DFT results

the aqueous oxidation of the Ge-Sn bond of GeH3-SnH3 (a cluster model of GeSn) by HO2⁻ (3 further explicit waters, etchant at 1 mol/L, one-step oxidation) was studied in PBE0-D3(BJ)/SMD//B3LYP-D4 (remark: this method missed its lab check), where its Gibbs energy barrier at 25 °C (largest rise from the reactants or any minimum reached first) equals 96.7 kJ/mol and its log10 of the Eyring rate per bond in s⁻¹ (25 °C, 1 mol/L of etchant) equals -4.1.
Within ωB97M-V//PBE0-D3(BJ), the gas-phase reaction Zr(OH)(OMe)3 → Zr(OMe)3 + OH (remark: not checked against measurements) is found to have a bond dissociation enthalpy at 298 K of 519.5 kJ/mol, a Gibbs energy of reaction at 298 K and 1 bar of 477 kJ/mol, a Gibbs energy of reaction at 500 K and 1 bar of 446 kJ/mol and a Gibbs energy of reaction at 700 K and 1 bar of 414 kJ/mol.
Within B2GP-PLYP-D3(BJ)//ωB97X-D3(BJ), the gas-phase dissociative electron attachment e⁻ + MoFCl → MoF⁻ + Cl (remark: not checked against measurements; a ground state's spin is unsure) is found to have a thermochemical threshold energy at 0 K of 3.31 eV.
Within optB88-vdW//rev-vdW-DF2, breakdown of RuO(C2H4)F3 already adsorbed on ruthenium (0001) into RuOF3* and C2H4* (remark: the same calculation in rev-vdW-DF2 missed its lab check; only an estimate, as no saddle converged; further bonds break past the saddle) is found to have an activation barrier from the adsorbed reactant of 0.41 eV.